Calculations on Sr3In4O9 [R32] with SevenNet-l3i5 (machine-learned potential) yield a VRH shear modulus G of 38.90 GPa, a Young's modulus (Voigt–Reuss–Hill average) of 104.6 GPa, a C11 of 187.1 GPa, a C12 of 93.39 GPa, a C13 of 58.27 GPa and a C33 of 213.9 GPa.
When CdSnO3 (perovskite structure, Pnma) is measured, the longitudinal speed of sound is 6.33 km/s (polycrystal) and the transverse speed of sound is 3.38 km/s (polycrystal). With PET-OMat-S (machine-learned potential), we obtain for CdSnO3 [R3c] a VRH shear modulus G of 71.52 GPa, a Young's modulus (Voigt–Reuss–Hill average) of 184.3 GPa, a structural energy difference relative to the R-3 form of 33.02 meV atom⁻¹, a Poisson's ratio νH in the Hill approximation of 0.288, an isotropic aggregate VP of 5.800 km/s and a transverse acoustic velocity vT in polycrystalline form of 3.164 km/s.
With EAM (force field), we obtain for Ta3Mo2 [R-3m] a VRH shear modulus G of 87.35 GPa, a Young's modulus (Voigt–Reuss–Hill average) of 230.7 GPa, a C11 of 339.0 GPa, a C12 of 160.1 GPa, a C13 of 145.9 GPa and a C33 of 348.8 GPa.
With PET-OMat-S (machine-learned potential), we obtain for Mg3CdRh4Ge2 [Cm] a VRH shear modulus G of 39.91 GPa, a Young's modulus (Voigt–Reuss–Hill average) of 105.3 GPa, a highest Gamma-point phonon wavenumber of the calculated cell of 309.7 cm-1, a Poisson's ratio νH in the Hill approximation of 0.319, an isotropic aggregate VP of 4.628 km/s and a transverse acoustic velocity vT in polycrystalline form of 2.384 km/s.
With DFT-PBEsol, we obtain for CdHgSeS [Cc] a VRH shear modulus G of 15.65 GPa, a Young's modulus (Voigt–Reuss–Hill average) of 42.94 GPa, a highest Gamma-point phonon wavenumber of the calculated cell of 273.1 cm-1, an alloy formation enthalpy from the I-42d parent compounds CdHgSe2 and CdHgS2 of 2.673 meV atom⁻¹, a Poisson's ratio νH in the Hill approximation of 0.372 and an isotropic aggregate VP of 3.412 km/s.
Calculations on InAl2SeS2 [C2/m] with PET-OMat-S+D3(BJ) (machine-learned potential) yield a VRH shear modulus G of 14.90 GPa, a Young's modulus (Voigt–Reuss–Hill average) of 37.24 GPa, a highest Gamma-point phonon wavenumber of the calculated cell of 469.3 cm-1, an alloy formation enthalpy from the C2/m parent compounds InAl2S3 and InAl2Se3 of -6.830 meV atom⁻¹ and a Poisson's ratio νH in the Hill approximation of 0.250.
With DFT-PBEsol, we obtain for ScInN2 [C2/m] a VRH shear modulus G of 115.0 GPa, a Young's modulus (Voigt–Reuss–Hill average) of 288.4 GPa, a Poisson's ratio νH in the Hill approximation of 0.254, an isotropic aggregate VP of 7.279 km/s and a transverse acoustic velocity vT in polycrystalline form of 4.181 km/s.
Calculations on Hg3SSe2 [P31m] with Stillinger-Weber (force field) yield a VRH shear modulus G of 20.45 GPa, a Young's modulus (Voigt–Reuss–Hill average) of 54.77 GPa, a C11 of 85.58 GPa, a C12 of 44.44 GPa, a C13 of 40.12 GPa and a C33 of 89.58 GPa.
Calculations on SnGeSi6 [P-42m] with DFT-r2SCAN yield a VRH shear modulus G of 59.07 GPa, a Young's modulus (Voigt–Reuss–Hill average) of 143.6 GPa, a C11 of 144.7 GPa, a C12 of 54.67 GPa and a C13 of 53.85 GPa.
With DFT (LDA), we obtain for GeSnSSe [Cm] a VRH shear modulus G of 23.28 GPa, a Young's modulus (Voigt–Reuss–Hill average) of 58.33 GPa, a Poisson's ratio νH in the Hill approximation of 0.253, an isotropic aggregate VP of 3.544 km/s and a transverse acoustic velocity vT in polycrystalline form of 2.038 km/s.
With MACE-MPA-0 (machine-learned potential), we obtain for Ba3SrHf2Se4S4 [P1] a VRH shear modulus G of 11.29 GPa, a Young's modulus (Voigt–Reuss–Hill average) of 29.82 GPa, a highest Gamma-point phonon wavenumber of the calculated cell of 367.6 cm-1, an alloy formation enthalpy from the C2 parent compounds Ba3SrHf2S8 and Ba3SrHf2Se8 of -3.595 meV atom⁻¹, a Poisson's ratio νH in the Hill approximation of 0.321 and an isotropic aggregate VP of 3.014 km/s.
Calculations on TiSiO4 [I-4m2] with MACE-MPA-0 (machine-learned potential) yield a VRH shear modulus G of 87.87 GPa, a Young's modulus (Voigt–Reuss–Hill average) of 231.0 GPa, a C11 of 315.6 GPa, a C12 of 147.2 GPa, a C13 of 160.2 GPa and a C33 of 297.7 GPa.
Calculations on NbRu5Si4 [P4/mmm] with PET-MAD-S 1.6 (machine-learned potential) yield a VRH shear modulus G of 100.2 GPa, a Young's modulus (Voigt–Reuss–Hill average) of 261.4 GPa, a C11 of 395.2 GPa, a C12 of 130.8 GPa, a C13 of 145.5 GPa and a C33 of 371.2 GPa.
Calculations on NaCl-type SrS with DFT (LDA) yield a VRH shear modulus G of 37.09 GPa, a Young's modulus (Voigt–Reuss–Hill average) of 91.89 GPa, a C11 of 137.8 GPa, a C12 of 19.04 GPa, a C44 of 26.80 GPa and a highest Gamma-point phonon wavenumber of the calculated cell of 225.6 cm-1.
With PET-OMat-S (machine-learned potential), we obtain for Hf3CN2 [Immm] a VRH shear modulus G of 158.4 GPa, a Young's modulus (Voigt–Reuss–Hill average) of 391.8 GPa, a Poisson's ratio νH in the Hill approximation of 0.236, an isotropic aggregate VP of 5.873 km/s, a transverse acoustic velocity vT in polycrystalline form of 3.451 km/s and a θD from elastic constants of 497.8 K.
With PET-OMAD-S (machine-learned potential), we obtain for NiAu2Zn [P4/mmm] a VRH shear modulus G of 49.99 GPa, a Young's modulus (Voigt–Reuss–Hill average) of 135.8 GPa, a C11 of 217.5 GPa, a C12 of 128.7 GPa, a C13 of 139.1 GPa and a C33 of 188.4 GPa.
With DFT-PBEsol, we obtain for Ag2CdO4 [I41/a] a VRH shear modulus G of 43.44 GPa, a Young's modulus (Voigt–Reuss–Hill average) of 116.2 GPa, a C11 of 179.5 GPa, a C12 of 84.69 GPa and a C13 of 86.68 GPa.
Calculations on Al3PNSb [P3m1] with PET-OMAD-S (machine-learned potential) yield a VRH shear modulus G of 17.83 GPa, a Young's modulus (Voigt–Reuss–Hill average) of 49.49 GPa, a C11 of 76.40 GPa, a C12 of 58.05 GPa, a C13 of 70.71 GPa and a C33 of 163.8 GPa.
With PET-OMat-S (machine-learned potential), we obtain for Al3B4N7 [R3m] a VRH shear modulus G of 165.9 GPa, a Young's modulus (Voigt–Reuss–Hill average) of 409.5 GPa, a C11 of 465.9 GPa, a C12 of 161.8 GPa, a C13 of 90.76 GPa and a C33 of 707.6 GPa.
Calculations on CdB2GeO6 [R-3] with DFT-PBEsol yield a VRH shear modulus G of 71.43 GPa, a Young's modulus (Voigt–Reuss–Hill average) of 186.4 GPa, a C11 of 352.3 GPa, a C12 of 128.7 GPa and a C13 of 98.97 GPa.
Calculations on LuZr3 [Pmm2] with DFT-PBEsol yield a VRH shear modulus G of 45.75 GPa, a Young's modulus (Voigt–Reuss–Hill average) of 116.3 GPa, a direction-averaged Drude plasma frequency of 3.084 eV, a ⟨ρλ⟩ (orientational average) of 21.39 10⁻¹⁶ Ω m², a Poisson's ratio νH in the Hill approximation of 0.271 and an isotropic aggregate VP of 4.280 km/s.
Calculations on In2SnTe2S3 [P1] with DFT-r2SCAN yield a VRH shear modulus G of 8.31 GPa, a Young's modulus (Voigt–Reuss–Hill average) of 21.08 GPa, a highest Gamma-point phonon wavenumber of the calculated cell of 367.2 cm-1, a Poisson's ratio νH in the Hill approximation of 0.269, an isotropic aggregate VP of 2.534 km/s and a transverse acoustic velocity vT in polycrystalline form of 1.425 km/s.
Calculations on RbSnP [R3m] with MACE-MPA-0 (machine-learned potential) yield a VRH shear modulus G of 19.90 GPa, a Young's modulus (Voigt–Reuss–Hill average) of 49.38 GPa, a C11 of 58.87 GPa, a C12 of 15.70 GPa, a C13 of 18.36 GPa and a C33 of 63.78 GPa.
Calculations on LiTiNO [Pmmn] with SevenNet-l3i5 (machine-learned potential) yield a VRH shear modulus G of 81.93 GPa, a Young's modulus (Voigt–Reuss–Hill average) of 204.5 GPa, a Poisson's ratio νH in the Hill approximation of 0.248, an isotropic aggregate VP of 8.046 km/s, a transverse acoustic velocity vT in polycrystalline form of 4.656 km/s and a θD from elastic constants of 731.2 K.